compound; space group; theory; result
MgZnAl; Pnma; r²SCAN; "interband ε2 (3 eV) 13; interband ε2 (5 eV) 2.3"
Ga2 Mn5 V1; I4/mmm; r²SCAN; "interband ε2 (3 eV) 13; interband ε2 (5 eV) 11"
LaRh3Sb; Imma; r²SCAN; "interband ε2 (3 eV) 14; interband ε2 (5 eV) 7.9"
As1 La4 Sb1 Se2; P2/m; r2SCAN+rVV10; "interband ε2 (3 eV) 6.3; interband ε2 (5 eV) 7.3"
Au1 La1 Sb1; P3m1; r2SCAN+rVV10; "interband ε2 (3 eV) 12; interband ε2 (5 eV) 9.7"
Hg3 Tm1; P63/mmc; r²SCAN; "interband ε2 (0.5 eV) 108; interband ε2 (0.75 eV) 61; interband ε2 (1 eV) 47; interband ε2 (1.25 eV) 35; interband ε2 (1.5 eV) 27; interband ε2 (2 eV) 13"
Al5 La1 Pt1 Rh1; Imm2; r²SCAN; "interband ε2 (0.5 eV) 41; interband ε2 (0.75 eV) 39; interband ε2 (1 eV) 33; interband ε2 (1.25 eV) 27; interband ε2 (1.5 eV) 22; interband ε2 (2 eV) 18"
Li1 Pr1 Sn1; P63mc; r²SCAN; "interband ε2 (3 eV) 9.3; interband ε2 (5 eV) 10"
Pd1 Ru2 Y3; P4/mmm; r²SCAN; "interband ε2 (0.5 eV) 63; interband ε2 (0.75 eV) 38; interband ε2 (1 eV) 32; interband ε2 (1.25 eV) 26; interband ε2 (1.5 eV) 20; interband ε2 (2 eV) 12"
N4 Y1 Zr4; I4/m; r²SCAN; "interband ε2 (3 eV) 6.4; interband ε2 (5 eV) 4.5"
Rh5 Ti4 Zr1; P4/mmm; r²SCAN; "interband ε2 (0.5 eV) 72; interband ε2 (0.75 eV) 60; interband ε2 (1 eV) 30; interband ε2 (1.25 eV) 22; interband ε2 (1.5 eV) 22; interband ε2 (2 eV) 15"
In3 Ni2 Ti3; P-62m; r²SCAN; "interband ε2 (3 eV) 15; interband ε2 (5 eV) 10"
PrNiB4; I4/mmm; r²SCAN; "interband ε2 (0.5 eV) 50; interband ε2 (0.75 eV) 35; interband ε2 (1 eV) 22; interband ε2 (1.25 eV) 25; interband ε2 (1.5 eV) 24; interband ε2 (2 eV) 16"
Ba2HfVS6; Fm-3m; r²SCAN; "interband ε2 (0.5 eV) 1.9; interband ε2 (0.75 eV) 2.7; interband ε2 (1 eV) 4.4; interband ε2 (1.25 eV) 3.6; interband ε2 (1.5 eV) 3.5; interband ε2 (2 eV) 4.7"
As1 P1 Sb2 Ti4; P-3m1; r²SCAN; "interband ε2 (0.5 eV) 55; interband ε2 (0.75 eV) 42; interband ε2 (1 eV) 35; interband ε2 (1.25 eV) 25; interband ε2 (1.5 eV) 21; interband ε2 (2 eV) 15"
Al1 Au4 Mg3; P4/mmm; r²SCAN; "interband ε2 (3 eV) 3.5; interband ε2 (5 eV) 3.0"